Calculated properties

We ran HSE06 on r²SCAN geometries on an In atom (bonded to 4 O at 2.01 to 2.15 Å) in amorphous indium-zinc oxide (1:1 In:Zn) (defect-free, quenched sample 7) (remark: such values missed their lab check, which had only other elements; a learned potential made the glass) and found that its nuclear quadrupole interaction constant C_Q(¹¹⁵In) is 307 MHz.

We ran r²SCAN ΔSCF on r²SCAN+rVV10 geometries on a surface Zn atom (bonded to 4 O; 1.3 Å below the adsorbate-free surface's top heavy atom; one of 2 alike) beside intact adsorbed H2O on hydroxylated (0001) surface of wurtzite ZnO with 5.6 bridging OH groups per nm² (coverage 0.92 per nm²) (remark: the slab has an unscreened polarization field; the slab's own field lowers the top's lines by roughly 0.2 eV against the substrate's; a bond of the surface opens) and found that its Zn 2p3/2 chemical shift referenced to the substrate's own Zn 2p3/2 line is 0.43 eV and its Zn 2p3/2 CLS in the initial-state approximation, relative to the substrate peak is 0.22 eV.

We ran DD-r²SCAN on rhenium incorporated on the cadmium sublattice (Re_Cd) in CdTe (net spin 1 μB at charge +2 and 0 μB at charge +1) (remark: such values missed their lab check) and found that its relaxation energy in charge state +2, from the equilibrium geometry of charge state +1 is 0.17 eV, its Huang-Rhys parameter for charge state +2, from the relaxed geometry of charge state +1 is 14, its ħΩ (charge +2, +2/+1 configuration coordinate) is 11 meV, its relaxation energy in charge state +1, from the equilibrium geometry of charge state +2 is 0.19 eV, its Huang-Rhys parameter for charge state +1, from the relaxed geometry of charge state +2 is 14 and its ħΩ (charge +1, +2/+1 configuration coordinate) is 12 meV.

We ran r²SCAN on an In atom (with a share of the trapped electrons; neighbours O at 2.11, 2.11, 2.26 and 2.42 Å; nearest metal Ga at 2.74 Å; 1.66 Å from the defect) at an O vacancy with one H 3.6 Å away (charge -1; as H on metal; the missing O was bonded to 3 In and 1 Ga; the metals nearest to the vacant site are Ga at 1.3 Å, In at 1.7 Å, In at 2.6 Å, In at 2.6 Å and In at 3.7 Å) in amorphous indium-gallium oxide (3:1 In:Ga) (remark: not checked against measurements; a learned potential made the glass; metals trap two of the electrons, and in HSE06 such forms are almost never as stable as charge +1; without the cell's charged background, about 0.2 eV higher per unit of positive charge; with the core hole its sign may differ) and found that its In 1s BE shift (initial state only) vs. mean In BE of the defect-free film is -0.03 eV and its defect-induced initial-state shift in the In 1s binding energy of the same atom is 0.28 eV.